- KFeTeO6 (space group P312): r2SCAN+U electron density-of-states effective mass 3.5 mₑ, 300 K effective density of conduction-band states N<sub>C</sub> 1.7e+20 per cm³, energy of the next same-spin conduction band above the lowest conduction band 0.43 eV, spin splitting between the conduction band edges 0.40 eV, hole effective mass 9.9 mₑ, valence band DOS mass 15 mₑ